r2SCAN predicts that S₅Sm₂U (Pnma) (T/K = 300) has a 50% thermal conductivity accumulation frequency at 100 nm grain size of 46 cm-1 and a 90% thermal conductivity accumulation frequency at 100 nm grain size of 122 cm-1.
r2SCAN+rVV10 predicts that LaSbSc (I4/mmm) has a one-dimensional rms displacement of La atoms at 298 K of 0.089 Å, a one-dimensional rms displacement of Sc atoms at 298 K of 0.107 Å and a one-dimensional rms displacement of Sb atoms at 298 K of 0.087 Å.
r2SCAN+rVV10 gives PS₂Se₂Y (P1̄) (T/K = 300) a median speed of heat-carrying phonons along the highest-κ direction of 1.8 km s⁻¹ and a median lifetime of heat-carrying phonons along the direction of highest thermal conductivity of 16 ps.
r2SCAN+U predicts that cubic cesium manganese trifluoride (Pm3̄m) has a net magnetic moment μ of 0.00 μB/atom.
r2SCAN predicts that KLiSe (P4/nmm) has an electronic part of the relative permittivity (ε_el) of 3.71, an ionic permittivity of 4.13, a real part of the refractive index of 1.93, a birefringence magnitude of 0.041, a reflectivity below the band gap of 0.100 and an electronic contribution to the polarizability of 8.28 Å³ per formula unit.
r2SCAN predicts that MgP₂ (Cmce) (T/K = 300) has a lattice component of thermal conductivity (κ_l) of 3.5 W m-1 K-1, a κ_L (isotopically pure) of 3.5 W m-1 K-1, a lattice thermal conductivity at a crystallite size of 100 nm of 2.6 W m-1 K-1, a lattice component of thermal diffusivity of 1.8 mm²/s, a C_V per unit volume of 1.92 MJ/(m³ K) and an anharmonic phonon line width in % of frequency (heat-capacity-weighted average) of 2.2.
r2SCAN gives Fe3Si (Fm-3m) (at 300 K) a median mean free path of heat carriers of 7.1 nm, a median velocity of the phonons responsible for heat conduction of 3.3 km s⁻¹ and a median relaxation time of heat-carrying phonons of 2.2 ps.
r2SCAN predicts that Al4SiC4 (P63mc) has a hole Fröhlich polaron binding energy of 151 meV and a Fröhlich polaron binding energy E_p (electron) of 48 meV.